Formula  Symmetry  Case  Theory  Remark  Result
solid In2(tmeda)(Me)6  -  molecular crystal, space group P21/c, 2 formula units per primitive cell, hypothetical packing copied from the Ga analogue  rev-vdW-DF2  the real compound may be bridged, and far less volatile  mass density 1.599 g/cc; unique-axis lattice constant 7.361 Å; lowest optical phonon frequency ω_opt(Γ) 19 1/cm
W  Im-3m  randomly placed interstitial C atoms, 6.0 per 100 lattice sites  DFT (PBEsol)  -  density ρ 19.1 g/cc; ΔV/V0 vs. the defect-free crystal with equal site count (uncertainty ≥ 0.5 percentage points) 3.2 %
Cr-substituted m-phase ZrO2 (P21/c) with a Cr cation fraction of 12.5% and a compensating O-vacancy fraction of 3.12%  -  stress-free, one quasi-random Zr28Cr4O62 cell  r2SCAN+rVV10  -  density ρ 5.698 g/cc; effective phonon frequency of the polar modes 355 1/cm
AlN (wurtzite), Mg content 4.17% and Sn content 4.17% of cation sites  -  stress-free, one quasi-random Al44Mg2Sn2N48 cell  r2SCAN+rVV10  -  density ρ 3.494 g/cc; ω_eff,⊥ of the polar phonons (⊥ c) 661 1/cm; effective polar phonon frequency along the c axis 604 1/cm
hafnium-doped wurtzite AlN (6.25% of the cation sites) with 2.08% compensating cation vacancies  -  (0001) film at -3% biaxial strain, one quasi-random Al44Hf3N48 cell  r2SCAN+rVV10  -  density ρ 4.058 g/cc; ω_eff,⊥ of the polar phonons (⊥ c) 683 1/cm; effective polar phonon frequency along the c axis 619 1/cm
W(C5H5)(CO)3H(s)  -  molecular crystal, space group P21/c, 4 formula units per primitive cell  rev-vdW-DF2  -  mass density 2.635 g/cc; unique-axis lattice constant 10.940 Å; lowest optical phonon frequency ω_opt(Γ) 22 1/cm
orthorhombic NiSi  No. 62  random distribution of B on the Si sublattice, 12.0 per 100 lattice sites, or 24% of the Si sites  DFT (PBEsol)  a cell changed shape, which a film might not allow  density ρ 6.27 g/cc; ΔV/V0 vs. the defect-free crystal with equal site count (uncertainty ≥ 0.5 percentage points) -7.5 %
orthorhombic TiSi2  No. 63  randomly located silicon vacancy defects (V_Si), 6.1 per 100 lattice sites, or 9% of the Si sites  DFT (PBEsol)  -  density ρ 3.99 g/cc; ΔV/V0 vs. the defect-free crystal with equal site count (uncertainty ≥ 0.5 percentage points) -1.5 %
solid Mo(C5H4tBu)2O  -  molecular crystal, space group C2/c, 2 formula units per primitive cell  rev-vdW-DF2  -  mass density 1.457 g/cc; unique-axis lattice constant 6.273 Å
In-doped wurtzite AlN with In on 16.7% of cation sites  -  (0001) film at +3% biaxial strain, one quasi-random Al40In8N48 cell  r2SCAN+rVV10  -  density ρ 3.993 g/cc; ω_eff,⊥ of the polar phonons (⊥ c) 582 1/cm; effective polar phonon frequency along the c axis 547 1/cm
solid Ga(C9H19N2)2Cl (C9H19N2 has SMILES CCC(=NC(C)C)[N-]C(C)C)  -  molecular crystal, space group C2/c, 2 formula units per primitive cell, hypothetical packing copied from the Al analogue  rev-vdW-DF2  -  mass density 1.262 g/cc; unique-axis lattice constant 8.040 Å
monoclinic (P21/c) ZrO2 with Sc on 3.12% of the cation sites and V on 3.12% of the cation sites  -  stress-free, one quasi-random Zr30ScVO64 cell  r2SCAN+rVV10  -  density ρ 5.723 g/cc; effective phonon frequency of the polar modes 341 1/cm
hexagonal VSi2  No. 180  vanadium atoms randomly occupying silicon lattice sites, 12.2 per 100 lattice sites, or 18% of the Si sites  DFT (PBEsol)  -  density ρ 5.06 g/cc; ΔV/V0 vs. the defect-free crystal with equal site count (uncertainty ≥ 0.5 percentage points) 1.4 %
cubic Al3Zr  No. 221  randomly located aluminum vacancy defects (V_Al), 5.8 per 100 lattice sites, or 8% of the Al sites  DFT (PBEsol)  -  density ρ 4.13 g/cc; ΔV/V0 vs. the defect-free crystal with equal site count (uncertainty ≥ 0.5 percentage points) -1.3 %
AlN (wurtzite), Ca content 16.7% and Ta content 8.33% of cation sites  -  stress-free, one quasi-random Al36Ca8Ta4N48 cell  r2SCAN+rVV10  -  density ρ 3.992 g/cc; ω_eff,⊥ of the polar phonons (⊥ c) 580 1/cm; effective polar phonon frequency along the c axis 525 1/cm
solid Ga(C8H14NO)(NMe2)2 (C8H14NO has SMILES CC([O-])=CC(C)=NC(C)C)  -  molecular crystal, space group P21/c, 4 formula units per primitive cell  rev-vdW-DF2  -  mass density 1.355 g/cc; unique-axis lattice constant 14.549 Å
monoclinic P21/c phase of Hf0.5Zr0.5O2 with 3.12 cat.% Ge and an uncompensated O-vacancy site fraction of 1.56%  -  stress-free, one quasi-random Zr16Hf15GeO63 cell  r2SCAN+rVV10  -  density ρ 7.800 g/cc; effective phonon frequency of the polar modes 347 1/cm
tetragonal (P42/nmc) ZrO2 co-doped with 6.25 at.% Ga and 6.25 at.% Ta (cation basis)  -  stress-free, one quasi-random Zr28Ga2Ta2O64 cell  r2SCAN+rVV10  -  density ρ 6.317 g/cc
cubic CoSi2  No. 225  randomly distributed O interstitials, 2.9 per 100 lattice sites  DFT (PBEsol)  -  density ρ 5.04 g/cc; ΔV/V0 vs. the defect-free crystal with equal site count (uncertainty ≥ 0.5 percentage points) 2.2 %
monoclinic (P21/c) ZrO2 with Gd on 6.25% and Ti on 3.12% of cation sites and compensating vacancies on 1.56% of O sites  -  stress-free, one quasi-random Zr29Gd2TiO63 cell  r2SCAN+rVV10  -  density ρ 5.892 g/cc; effective phonon frequency of the polar modes 341 1/cm
orthorhombic ZrSi2  No. 63  random distribution of Zr on the Si sublattice, 5.9 per 100 lattice sites, or 9% of the Si sites  DFT (PBEsol)  the lattice partly rebuilt itself on relaxing  density ρ 5.18 g/cc; ΔV/V0 vs. the defect-free crystal with equal site count (uncertainty ≥ 0.5 percentage points) 3.8 %
solid Ga2(mmp)2(Me)4  -  molecular crystal, space group P21/c, 2 formula units per primitive cell, hypothetical packing copied from the In analogue  rev-vdW-DF2  -  mass density 1.434 g/cc; unique-axis lattice constant 14.898 Å; lowest optical phonon frequency ω_opt(Γ) 30 1/cm
solid Co(C8H12P)(C8H12) (C8H12P has SMILES Cc1[p-]c(C)c(C)c1C, C8H12 has SMILES CC1=C(C)C(C)=C1C)  -  molecular crystal, space group P21/c, 4 formula units per primitive cell  rev-vdW-DF2  -  mass density 1.341 g/cc; unique-axis lattice constant 11.153 Å
hexagonal NbSi2  No. 180  anti-site disordering, long-range order parameter 0.76, where 1 is ordered and 0 random  DFT (PBEsol)  -  density ρ 5.57 g/cc; ΔV/V0 vs. the defect-free crystal with equal site count (uncertainty ≥ 0.5 percentage points) 2.6 %
amorphous Ta4N5  -  without spin  PBEsol on rescaled r2SCAN cells  not checked against measurements; a learned potential made the glass  density (ρ) 12.40 g/cc
Mo3Al  Pm-3n  randomly placed Mo atoms on Al sites, 12.0 per 100 lattice sites, or 48% of the Al sites  DFT (PBEsol)  -  density ρ 9.55 g/cc; ΔV/V0 vs. the defect-free crystal with equal site count (uncertainty ≥ 0.5 percentage points) 2.3 %
Y-substituted m-phase Hf0.5Zr0.5O2 (P21/c) with an Y cation fraction of 6.25% and a compensating O-vacancy fraction of 1.56%  -  clamped to the polar phase's (001) plane at -3% biaxial strain, in its own lowest orientation, one quasi-random Hf15Zr15Y2O63 cell  r2SCAN+rVV10  -  density ρ 8.060 g/cc; effective phonon frequency of the polar modes 369 1/cm
W2(O2CCF3)4(s)  -  molecules joined by long bonds, space group P-1, 1 formula unit per primitive cell, hypothetical packing copied from the Mo analogue  rev-vdW-DF2  -  mass density 3.399 g/cc; lowest optical phonon frequency ω_opt(Γ) 38 1/cm
solid Hf(C15H27NSi)(C5H5)(Me) (C15H27NSi has SMILES Cc1c(C)c(C)[c-]([Si](C)(C)[N-]C(C)(C)C)c1C)  -  molecular crystal, space group Pna21, 4 formula units per primitive cell, hypothetical packing copied from the Zr analogue, an ordered model of a disordered crystal  rev-vdW-DF2  -  mass density 1.616 g/cc; minimum cell length 10.197 Å; middle lattice constant 13.077 Å; lattice constant along the longest cell axis 15.660 Å
solid Cu4(C3F5O2)4 (C3F5O2 has SMILES O=C([O-])C(F)(F)C(F)(F)F)  -  molecular crystal, space group P-1, 2 formula units per primitive cell, an ordered model of a disordered crystal  rev-vdW-DF2  the crystal's bond lengths may be wrong, to judge by measurements  mass density 2.658 g/cc; lowest optical phonon frequency ω_opt(Γ) 21 1/cm
AlN (wurtzite), Mg content 8.33% and Hf content 8.33% of cation sites  -  (0001) film at -1% biaxial strain, one quasi-random Al40Mg4Hf4N48 cell  r2SCAN+rVV10  -  density ρ 4.125 g/cc; ω_eff,⊥ of the polar phonons (⊥ c) 657 1/cm; effective polar phonon frequency along the c axis 566 1/cm
HfO2 in the tetragonal P42/nmc structure with Mg replacing 6.25% of the cations, charge-balanced by vacancies on 3.12% of the O sites  -  clamped to the polar phase's (001) plane at +2% biaxial strain, in its own lowest orientation, one quasi-random Hf30Mg2O62 cell  r2SCAN+rVV10  the tetragonal cell is distorted, and is tetragonal only on average  density ρ 9.741 g/cc; effective phonon frequency of the polar modes 208 1/cm